Simulation summary

O vacancy with added H near the interface of monoclinic HfO₂(001) on amorphous SiO₂, located in the monoclinic-phase HfO₂, 0.2 Å off interface #1 by HISS (remark: one site in one model; a metastable level in HSE06; the passivant doesn't stay bonded at the defect; includes a wider rearrangement of the stack; its depth differs with its charge; the same calculation in HSE06 missed its lab check) -> transition level above valence band of monoclinic HfO2 (+3/+2) 5.37 eV